compound  space group  method  result
CaCu2Si  #63  r2SCAN  atomic volume 17.5 Å³ per atom
La2MgAu3Ge4  #115  r2SCAN  interband ε2 at 3 eV 15; interband ε2 at 5 eV 6.6
La3SbP2  #71  r²SCAN+rVV10  5d-projected local density of states at the Fermi level per eV per lanthanum atom 0.054; 4f-projected local density of states at the Fermi level per eV per lanthanum atom 0.011; 5s-projected local density of states at the Fermi level per eV per antimony atom 0.00; 5p-projected local density of states at the Fermi level per eV per antimony atom 0.079; 3p-projected local density of states at the Fermi level per eV per phosphorus atom 0.029
Sc4GaN3  #194  r2SCAN  per-atom electron population of the occupied N(2p) states 4.2; EF-referenced center of mass of the occupied N 2p partial DOS -3.87 eV
Zr6AlC4  #63  r2SCAN  reflectivity (450 nm) 44 %; reflectivity (550 nm) 45 %; reflectivity (633 nm) 43 %; reflectivity (650 nm) 43 %
LaY2Rh  #62  r2SCAN  ρλ along the worst axis 40.6 ×10⁻¹⁶ Ω m²; degree of transport spin polarisation 5 %
VMnRuAl  #99  r2SCAN  atomic volume 13.6 Å³ per atom
BiSbF8  #11  r²SCAN+rVV10  stiffness matrix element C44 15.9 GPa; stiffness matrix element C55 22.2 GPa; stiffness matrix element C66 12.8 GPa; stiffness matrix element C15 3.3 GPa; stiffness matrix element C25 -5.1 GPa; stiffness matrix element C35 2.0 GPa
PtTiS4  #12  r²SCAN+rVV10  hole effective mass mh* at 2° from [100] 0.36 m0; mh* (∥ b) 2.1 m0; hole effective mass at 2 degrees from the direction perpendicular to the ab plane 3.9 m0
CrMnFe6  #166  r2SCAN  plasma energy 3.50 eV; rms Fermi velocity ⟨v_F²⟩^(1/2) 2.70 ×10⁵ m/s; electrical resistivity times electron MFP 12.5 ×10⁻¹⁶ Ω m²; lowest free-carrier plasma energy 3.17 eV; max. plasma freq. 3.65 eV; ρ0λ along the best axis 12.1 ×10⁻¹⁶ Ω m²
Gd4O4Se3  Amm2  r2SCAN  mh* (∥ b) 0.41 m0; a-axis hole mass mh,a 0.62 m0; hole effective mass along the c axis 3.6 m0
Ca2TiIr4Si3  #115  r2SCAN  theoretical Eg (with SOC) 0.00 eV
BaCu2SnS4  #5  r²SCAN shifted to the HSE06 gap  refractive index at 55° from [001] at a wavelength of 589 nm 2.40; refractive index at 589 nm for light polarized at 14° to a 2.85; nb(589 nm) 3.01
La2ZnSi2  #127  r2SCAN  ΔHf -0.63 eV per atom
Mg14ZnAlO16  #47  r2SCAN  main component Vzz of the EFG tensor at Zn 7.40 ×10²¹ V/m²; Zn-site field-gradient asymmetry parameter 0.72; magnitude of CQ(Zn) 21.8 MHz; highest pure quadrupole resonance frequency of zinc 6.05 MHz; main component Vzz of the EFG tensor at Al -4.58 ×10²¹ V/m²; Al-site field-gradient asymmetry parameter 0.52
Sr2MgUS5  #36  r2SCAN  electron effective mass mn* (density of states) 6.9 m0; electron effective density of states (Nc) at room temperature 4.5e+20 cm^-3; energy distance to the next-lowest conduction band with the same spin orientation 0.00 eV; energy separation to the opposite-spin conduction band minimum 0.68 eV; hole eff. mass 1.7 m0; hole density-of-states effective mass 1.8 m0
C21H16Cl2O  #2  r²SCAN+rVV10  per-atom electron population of the occupied Cl(3p) states 5.1; Cl 3p-band center vs. VBM (occupied states) -3.73 eV
KSnBr2F  #11  r²SCAN+rVV10 shifted to the HSE06 gap  refractive index at 38° from [001] at a wavelength of 589 nm 1.91; refractive index at 589 nm for light polarized at 19° to a 2.17; nb(589 nm) 2.29
ordered Hf0.25Ti0.75Ru  #47  r2SCAN  Re(ε) at 633 nm 21; ε″(633 nm) 36
La2Ag2O2TeS  #99  r2SCAN  electronic band gap at the r2SCAN level without SOC 1.54 eV
BiCoPtO6  #163  r²SCAN+U  6s-projected local density of states at the Fermi level per eV per bismuth atom 0.038; 6p-projected local density of states at the Fermi level per eV per bismuth atom 0.012; 3d-projected local density of states at the Fermi level per eV per cobalt atom 0.22; 5d-projected local density of states at the Fermi level per eV per platinum atom 0.73; 2p-projected local density of states at the Fermi level per eV per oxygen atom 0.29
SrScPt  #129  r2SCAN  stiffness matrix element C11 70.2 GPa; stiffness matrix element C12 47.1 GPa; stiffness matrix element C13 35.1 GPa; stiffness matrix element C33 39.0 GPa; stiffness matrix element C44 14.7 GPa; stiffness matrix element C66 19.0 GPa
NbIr  Pmma  r2SCAN  average QTAIM charge of Nb 1.24 e; average QTAIM charge of Ir -1.24 e
La8AsP3Te4  #166  r²SCAN+rVV10  DOS at the Fermi level (SOC included) 0.44 per eV per atom
CoSb2O4  #84  r²SCAN+U  bulk modulus B 58 GPa
ZrMnC  P-62m  r2SCAN  per-atom electron population of the occupied Zr(4d) states 3.1; EF-referenced center of mass of the occupied Zr 4d partial DOS -2.85 eV; per-atom electron population of the occupied Mn(3d) states 5.7; EF-referenced center of mass of the occupied Mn 3d partial DOS -2.52 eV; per-atom electron population of the occupied C(2p) states 3.5; EF-referenced center of mass of the occupied C 2p partial DOS -3.72 eV
C8H18ClLiN2O4  #43  HSE06  theoretical smallest direct gap 6.18 eV; theoretical Eg (with SOC) 6.15 eV
Ca2PdNbO6  P21/m  r2SCAN  stiffness matrix element C11 234 GPa; stiffness matrix element C12 94.0 GPa; stiffness matrix element C13 129 GPa; stiffness matrix element C22 299 GPa; stiffness matrix element C23 101 GPa; stiffness matrix element C33 255 GPa
Sr3Zn3Ga  #12  r2SCAN  average volume of strontium atoms by Bader partitioning 22.9 Å³; average volume of zinc atoms by Bader partitioning 32.5 Å³; average volume of gallium atoms by Bader partitioning 28.9 Å³
NaGaTe2  I4/mcm  r²SCAN+rVV10  energy spacing of the two uppermost valence bands 0.25 eV
TiVAt6  #162  r²SCAN+rVV10  effective mass of conduction electrons within the a–b plane 2.1 m0; electron mass parallel to the c-axis 1.6 m0
TbNi4Au  F-43m  r2SCAN  unscreened Drude plasma frequency ħω_p 3.24 eV; position of the lowest plasmon resonance 10.58 eV; −ε1/ε2 at 633 nm 0.37; solar absorptance of an opaque sample 37 %; visible light transmission (VLT) through a 10 nm film 21 %; mean interband ε″ (800–2500 nm) 46